According to r²SCAN+rVV10, C8H12N2O6 [P21/c, #14] has a distance to the convex hull of 162 meV/atom, an energy of cohesion of 4.71 eV atom⁻¹ and a ρ of 1.63 g/cc.